formula; space group; system; method; result
ZrSeTe; -; sheet, two layers, parallel, Se over Se; PBE+D3(BJ); "lattice constant a 3.814 Å; mean distance to the nearest neighbour 2.753 Å; height between the outermost atoms 9.785 Å; spacing of the two layers' centres 6.363 Å"
AsGaInP; Pmm2; 3/3 SL; GFN1-xTB (tight binding); volume 24.6 Å³/atom
CNNbTa; Pmm2; 1/1 SL; MACE-MPA-0 (machine-learned potential); volume 11.3 Å³/atom
Cd2AsCl; P3m1; -; GGA-PBEsol; "lattice constant a 4.433 Å; lattice constant c 6.738 Å; density 4.853 g/cm³; mean distance to the nearest neighbour 2.605 Å; mean distance from As to its 4 nearest neighbours 2.561 Å"